the gas-phase protolysis W(OH)Br4 + H2O → W(OH)2Br3 + HBr
functional: PW6B95-D3(BJ)//ωB97X-D3(BJ)
remark: the same calculation in ωB97M-V missed its lab check on transition metals' reaction enthalpies; strong spin-orbit coupling is left out
ΔH_r(T = 298 K): -0.9 kJ/mol

gas-phase reaction CH2CCHNH2 → CHCCHNH + H2
functional: rev-vdW-DF2//PBE0-D3(BJ)
remark: not checked against measurements
ΔH_r(T = 298 K): 124.5 kJ/mol

vapour-phase ligand metathesis SiHCl₃ + Si(CH₃)₃(N(CH₃)₂) → SiHCl₂N(CH₃)₂ + SiCl(CH₃)₃
functional: PW6B95-D3(BJ)//ωB97X-D3(BJ)
remark: not checked against measurements
ΔH_r(T = 298 K): -42.2 kJ/mol

the gas-phase ligand exchange TiH2Cl2 + AlH3 → TiH3Cl + AlH2Cl
functional: r2SCAN-D4//ωB97X-D3(BJ)
remark: not checked against measurements
ΔH_r(T = 298 K): 50.8 kJ/mol

protonolysis reaction In(CH₃)Cl₂(g) + HCl(g) → InCl₃(g) + CH₄(g)
functional: PW6B95-D3(BJ)//ωB97X-D3(BJ)
ΔH_r(T = 298 K): -105.5 kJ/mol

homogeneous gas reaction in which VCl₄ and Zn(C₂H₅)₂ swap ligands to yield V(C₂H₅)Cl₃ and Zn(C₂H₅)Cl
functional: PW6B95-D3(BJ)//ωB97X-D3(BJ)
remark: not checked against measurements
ΔH_r(T = 298 K): -59.1 kJ/mol

the gas-phase oxidative addition RhCl(PF3) + CH3OH → RhH(CH3O)Cl(PF3)
functional: PBE0-D3(BJ)//ωB97X-D3(BJ)
remark: the same calculation in ωB97M-V missed its lab check on transition metals' reaction enthalpies
ΔH_r(T = 298 K): -37.4 kJ/mol

the gas-phase protolysis AlF3 + PH3 → Al(PH2)F2 + HF
functional: PW6B95-D3(BJ)//ωB97X-D3(BJ)
ΔH_r(T = 298 K): 119.8 kJ/mol